Computed values

amorphous MoO3 with 4.1 OH per nm² (a model of molybdenum's native oxide), reaction Ru(tmm)(CO)3 → Ru(tmm)(CO)2* + CO (Ru(tmm)(CO)3 = tricarbonyl(trimethylenemethane)ruthenium) at a full inhibitor layer of ethanol (bound by EtOH + OH* → C2H5O* + H2O; 3.4 per nm²), 1.46 nm² cell, gas at 10 Pa by transition-state theory on r2SCAN+rVV10 (remark: not checked against measurements; a structure isn't fully relaxed; from a constrained structure, not a true saddle; one patch of a glass that a learned potential made; with estimated vibrations) -> log10 of the net rate per site in s⁻¹ at 150 °C, ignoring competing reactions -13.4, log10 of the net rate per site in s⁻¹ at 250 °C, ignoring competing reactions -10.8, log10 of the net rate per site in s⁻¹ at 350 °C, ignoring competing reactions -9.0
bare TiSi2(001) in the C54 phase, reaction [C2H5O]* + MoCl5 → Cl* + [C2H5O]MoCl4* at a full inhibitor layer of ethanol (bound by EtOH → C2H5O* + H*; 5.1 per nm²), less one molecule per cell,, lateral cell area 1.57 nm², under 10 Pa of gas by transition-state theory on optB88-vdW//r2SCAN+rVV10 (remark: not checked against measurements; from a constrained structure, not a true saddle; the product can fall back, so it assumes a further step that takes 1 s; the slab has a lower form; with estimated vibrations) -> log10 of the net rate per site in s⁻¹ at 250 °C, ignoring competing reactions -6.5, log10 of the net rate per site in s⁻¹ at 400 °C, ignoring competing reactions -4.7, log10 of the net rate per site in s⁻¹ at 550 °C, ignoring competing reactions -4.6